1. beta-silicon nitride, Mg(Si)-Si(N) complex, q = +3, point group C1, approximately Cs: PBEsol at r²SCAN's lattice (remark: may depend on the cell's size and k-points) average distance between the defect Si atom and 3 neighboring N atoms 1.713 Å